Computed values

Task: estimate the r2SCAN+rVV10 result for a loss peak (mostly the antisymmetric C-H stretch of CH3 bonded to N) in the infrared difference spectrum (after less before, reacting groups only, field normal to the surface, 20 cm-1 line width) of the step O-H* + (O)2Hf(C5H5)(NMe2)* → (O)3Hf(C5H5)* + HNMe2 (earlier: HfCp(NMe2)3 binds at O-H and loses NMe2 as HNMe2, then the grafted group loses NMe2 as HNMe2 to another O-H) on amorphous SiO$_{2}$ slab bearing 4.1 OH per square nanometer of surface (1.5 nm² per periodic cell) (remark: not checked against measurements; one small patch, and a learned potential made the glass; the product may have lower forms).
Answer: infrared intensity lost (per cell, as that of one line of the same height) 28 km/mol

Task: estimate the HSE result for the complex formed by a titanium-on-hafnium substitution and the oxygen self-interstitial (Ti$_\text{Hf}$–O$_\text{i}$) in HfO$_{2}$ (Pca2$_{1}$) (charge +1, spin 1/2, about C1 symmetry, nucleus: O with 1 O at 1.31 Å, 1 Ti at 2.05 Å and 1 Hf at 2.25 Å, part of the defect, 1.31 Å from the atom with the most spin) (remark: this charge is never the stable one; the electron may be partly the host's own).
Answer: isotropic ¹⁷O hyperfine coupling a -34.8 MHz, axial ¹⁷O hyperfine coupling b (A∥ = a + 2b) -69.4 MHz, quadrupole coupling eQVzz/h of ¹⁷O -13.6 MHz, field-gradient asymmetry η 0.61, net spin on the atom (in its Voronoi cell) 0.384 electrons and net s spin on the atom (in its PAW sphere) 0.006 electrons